Calculated properties

Q: What does the study of adsorption in BEEF-vdW (on RPBE's structures) give for the (110) face of tetragonal Ti2Be2Ga intermetallic [P4/mbm, No. 127] (slab: large)?
A: The standard deviation of the hydrogen adsorption energy over the BEEF-vdW ensemble is 0.10 eV.

Q: What does the study of adsorption in BEEF-vdW (on RPBE's structures) give for the (110) surface of Nb3Co2Si [Fd-3m]?
A: The standard deviation of the hydrogen adsorption energy over the BEEF-vdW ensemble is 0.06 eV.

Q: What does the study of adsorption in BEEF-vdW (on RPBE's structures) give for the (10-10) face of hexagonal Zr5CuSb3 (zirconium copper antimonide) [P6_3/mcm, No. 193]?
A: The standard deviation of the hydrogen adsorption energy over the BEEF-vdW ensemble is 0.07 eV.

Q: What does the study of adsorption in BEEF-vdW (on RPBE's structures) give for the (111) face of isoferroplatinum (Pt3Fe)?
A: The standard deviation of the hydrogen adsorption energy over the BEEF-vdW ensemble is 0.11 eV, the standard deviation of the oxygen adsorption energy over the BEEF-vdW ensemble is 0.19 eV and the Bayesian error estimate (BEEF-vdW) for the difference in hydrogen and oxygen adsorption energies is 0.20 eV.

Task: estimate the the study of adsorption in BEEF-vdW (on RPBE's structures) result for the (211) face of tetragonal Zr4NiIr intermetallic [I422, No. 97].
Answer: standard deviation of the hydrogen adsorption energy over the BEEF-vdW ensemble 0.09 eV

Q: What does the study of adsorption in BEEF-vdW (on RPBE's structures) give for the (101) surface of Ca2Rh3Ge5 [Ibam] (slab: large)?
A: The standard deviation of the hydrogen adsorption energy over the BEEF-vdW ensemble is 0.08 eV, the standard deviation of the sulfur adsorption energy over the BEEF-vdW ensemble is 0.11 eV and the Bayesian error estimate (BEEF-vdW) for the difference in hydrogen and sulfur adsorption energies is 0.14 eV.

Task: estimate the the study of adsorption in BEEF-vdW (on RPBE's structures) result for the (111) surface of C54 TiSi2 [Fddd] (slab: large).
Answer: standard deviation of the hydrogen adsorption energy over the BEEF-vdW ensemble 0.06 eV, Bayesian error estimate for the OH adsorption energy (BEEF-vdW) 0.17 eV and standard deviation of E_ads(H) − E_ads(OH) over the BEEF-vdW ensemble 0.14 eV

Q: What does the study of adsorption in BEEF-vdW (on RPBE's structures) give for the (111) face of orthorhombic Hf2AlSi (hafnium aluminum silicide) [Amm2, No. 38]?
A: The standard deviation of the hydrogen adsorption energy over the BEEF-vdW ensemble is 0.09 eV.

Q: What does the study of adsorption in BEEF-vdW (on RPBE's structures) give for the (110) surface of VNiAl [P4mm] (slab: large)?
A: The standard deviation of the hydrogen adsorption energy over the BEEF-vdW ensemble is 0.11 eV, the Bayesian error estimate for the OH adsorption energy (BEEF-vdW) is 0.27 eV and the standard deviation of E_ads(H) − E_ads(OH) over the BEEF-vdW ensemble is 0.21 eV.

Q: What does the study of adsorption in BEEF-vdW (on RPBE's structures) give for the (001) face of tetragonal Ti3Si2 (titanium silicide) [P4/mbm, No. 127] (slab: large)?
A: The standard deviation of the hydrogen adsorption energy over the BEEF-vdW ensemble is 0.13 eV, the standard deviation of the sulfur adsorption energy over the BEEF-vdW ensemble is 0.20 eV and the Bayesian error estimate (BEEF-vdW) for the difference in hydrogen and sulfur adsorption energies is 0.21 eV.

Task: estimate the the study of adsorption in BEEF-vdW (on RPBE's structures) result for the (01-11) EuGe2-type BaSi2 surface.
Answer: standard deviation of the hydrogen adsorption energy over the BEEF-vdW ensemble 0.09 eV, Bayesian error estimate for the CO adsorption energy (BEEF-vdW) 0.24 eV and standard deviation of E_ads(H) − E_ads(CO) over the BEEF-vdW ensemble 0.17 eV

Task: estimate the the study of adsorption in BEEF-vdW (on RPBE's structures) result for the (130) face of orthorhombic ZrCoZn intermetallic [Cmcm, No. 63].
Answer: standard deviation of the hydrogen adsorption energy over the BEEF-vdW ensemble 0.05 eV

Q: What does the study of adsorption in BEEF-vdW (on RPBE's structures) give for the (201) surface of Li2Pd5Si [Pbam]?
A: The standard deviation of the hydrogen adsorption energy over the BEEF-vdW ensemble is 0.11 eV, the standard deviation of the sulfur adsorption energy over the BEEF-vdW ensemble is 0.20 eV and the Bayesian error estimate (BEEF-vdW) for the difference in hydrogen and sulfur adsorption energies is 0.14 eV.

Task: estimate the the study of adsorption in BEEF-vdW (on RPBE's structures) result for the (10-17) face of rhombohedral PdCu6 intermetallic [R-3m, No. 166].
Answer: standard deviation of the hydrogen adsorption energy over the BEEF-vdW ensemble 0.10 eV, Bayesian error estimate for the CO adsorption energy (BEEF-vdW) 0.12 eV and standard deviation of E_ads(H) − E_ads(CO) over the BEEF-vdW ensemble 0.06 eV

Q: What does the study of adsorption in BEEF-vdW (on RPBE's structures) give for the (212) face of tetragonal Mo2RuB2 (molybdenum ruthenium boride) [P4/mnc, No. 128] (slab: large)?
A: The standard deviation of the hydrogen adsorption energy over the BEEF-vdW ensemble is 0.06 eV.

Task: estimate the the study of adsorption in BEEF-vdW (on RPBE's structures) result for the (110) face of tetragonal Tm5Rh4Ge10 (thulium rhodium germanide) [P4/mbm, No. 127] (slab: large).
Answer: standard deviation of the hydrogen adsorption energy over the BEEF-vdW ensemble 0.07 eV

Q: What does the study of adsorption in BEEF-vdW (on RPBE's structures) give for the (31-2) face of monoclinic Y4HfN5 (yttrium hafnium nitride) [C2/m, No. 12] (slab: large)?
A: The standard deviation of the hydrogen adsorption energy over the BEEF-vdW ensemble is 0.22 eV.

Task: estimate the the study of adsorption in BEEF-vdW (on RPBE's structures) result for the (100) orthorhombic Ta4SiTe4 surface [Pbam, No. 55].
Answer: standard deviation of the hydrogen adsorption energy over the BEEF-vdW ensemble 0.08 eV

Task: estimate the the study of adsorption in BEEF-vdW (on RPBE's structures) result for the (110) surface of TaMo2Be2 [P4/mbm].
Answer: standard deviation of the hydrogen adsorption energy over the BEEF-vdW ensemble 0.06 eV

Q: What does the study of adsorption in BEEF-vdW (on RPBE's structures) give for the (110) face of orthorhombic Hf3Ni4As4 (hafnium nickel arsenide) [Immm, No. 71] (slab: large)?
A: The standard deviation of the hydrogen adsorption energy over the BEEF-vdW ensemble is 0.23 eV, the standard deviation of the chlorine adsorption energy over the BEEF-vdW ensemble is 0.26 eV and the Bayesian error estimate (BEEF-vdW) for the difference in hydrogen and chlorine adsorption energies is 0.07 eV.

Q: What does the study of adsorption in BEEF-vdW (on RPBE's structures) give for the (110) face of cubic Hf2ReAg intermetallic [Fm-3m, No. 225] (slab: large)?
A: The standard deviation of the hydrogen adsorption energy over the BEEF-vdW ensemble is 0.05 eV, the Bayesian error estimate for the OH adsorption energy (BEEF-vdW) is 0.23 eV and the standard deviation of E_ads(H) − E_ads(OH) over the BEEF-vdW ensemble is 0.24 eV.

Task: estimate the the study of adsorption in BEEF-vdW (on RPBE's structures) result for the (0001) surface of Co2GaGe2 [P-3m1].
Answer: standard deviation of the hydrogen adsorption energy over the BEEF-vdW ensemble 0.08 eV, Bayesian error estimate for the CO adsorption energy (BEEF-vdW) 0.15 eV and standard deviation of E_ads(H) − E_ads(CO) over the BEEF-vdW ensemble 0.11 eV

Q: What does the study of adsorption in BEEF-vdW (on RPBE's structures) give for the (10-11) face of rhombohedral Rh3Te8 (rhodium telluride) [R-3, No. 148]?
A: The standard deviation of the hydrogen adsorption energy over the BEEF-vdW ensemble is 0.09 eV, the standard deviation of the sulfur adsorption energy over the BEEF-vdW ensemble is 0.09 eV and the Bayesian error estimate (BEEF-vdW) for the difference in hydrogen and sulfur adsorption energies is 0.11 eV.

Task: estimate the the study of adsorption in BEEF-vdW (on RPBE's structures) result for the (111) face of tetragonal VZnAl2 intermetallic [P4/mmm, No. 123].
Answer: standard deviation of the hydrogen adsorption energy over the BEEF-vdW ensemble 0.06 eV, Bayesian error estimate for the OH adsorption energy (BEEF-vdW) 0.30 eV and standard deviation of E_ads(H) − E_ads(OH) over the BEEF-vdW ensemble 0.26 eV